First-principles data

1. NbZr3CN3 (space group Pmm2): PBEsol heat of formation -1.56 eV/atom
2. InGaAlBAsN3 (space group P1): optB88-vdW (remark: doubtful: it includes the strain energy of another functional's geometry) heat of formation -0.43 eV/atom
3. NbPd2 (space group I4/mmm): r2SCAN heat of formation -0.40 eV/atom
4. HfTaNi4Si4 (space group Cmmm): HSE06 heat of formation -0.68 eV/atom
5. P2S3 (space group P21/c): LDA heat of formation -0.26 eV/atom; vs observed: P2S3 (phase not stated): formation enthalpy -19.2 kcal/mol (298 K)
6. ordered Ga0.6Al0.4P0.2Sb0.8 (space group R3m): r2SCAN heat of formation -0.25 eV/atom
7. SbAl3BAs5 (space group R3m): r2SCAN heat of formation -0.13 eV/atom
8. ZrNbB4 (space group Pmmm), SL with (m, n) = (1, 1): r2SCAN heat of formation -0.91 eV/atom
9. ScPt2Ga (space group I4/mmm): vdW-DF-cx heat of formation -1.01 eV/atom
10. ordered In0.25Al0.75As (space group P3m1): PBEsol heat of formation -0.35 eV/atom
11. MoMn2Si (space group Fm-3m): r2SCAN heat of formation -0.13 eV/atom
12. CaCdHf2O6 (space group Imm2): MACE-MPA-0 (machine-learned potential) heat of formation -3.11 eV/atom
13. Cu3Al3SeS5 (space group P31m): PBEsol heat of formation -0.67 eV/atom
14. TiCuPtAl (space group F-43m): r²SCAN-L heat of formation -0.70 eV/atom
15. KBrI2 (space group P63/mmc): PBEsol heat of formation -0.93 eV/atom
16. Ba2Sc2P2N (space group I4/mmm): PBEsol heat of formation -1.38 eV/atom
17. Hf2RuCu (space group Fm-3m): HSE06 heat of formation -0.48 eV/atom
18. Ag3AuS2 (space group R32): PBEsol heat of formation -0.02 eV/atom
19. PtIrAl2 (space group Fm-3m): r2SCAN heat of formation -0.95 eV/atom
20. In2Al4N3As3 (space group P3m1): MACE-MPA-0 (machine-learned potential) heat of formation -0.34 eV/atom
21. FeNi5 (space group P-6m2): PET-OMat-S (machine-learned potential) heat of formation 0.01 eV/atom
22. RbSrCO3F (space group P-6m2): LDA heat of formation -2.69 eV/atom
23. ordered In0.75Al0.25Sb (space group Pmm2): r2SCAN heat of formation -0.24 eV/atom
24. Ba2CuZn (space group R3m): PBEsol heat of formation -0.11 eV/atom
25. LuTiAl6 (space group P-6m2): optB86b-vdW heat of formation -0.33 eV/atom
26. Mn2FeCo3Si6 (space group C2/m): HSE06 heat of formation -0.02 eV/atom
27. CaAgIn2 (space group Cmcm): PET-OMat-S (machine-learned potential) heat of formation -0.36 eV/atom
28. BaMgCu (space group P-6m2): r2SCAN heat of formation 0.07 eV/atom
29. AuZn (space group Pnma): MACE-MPA-0 (machine-learned potential) heat of formation -0.19 eV/atom; vs observed: AuZn (Pm-3m): formation enthalpy -46.1 kJ/mol (298 K)
30. ZrTi2Ga4 (space group I4/mmm): PBEsol heat of formation -0.58 eV/atom
31. D019 MoRh3: PBEsol heat of formation -0.28 eV/atom
32. ordered K0.5Li0.5BeSb (space group P-3m1): PBEsol heat of formation -0.23 eV/atom